{"formula": "In2Al2P3As", "sg": "P3m1", "xc": "DFT-PBEsol", "volume [Å³/atom]": 23.4}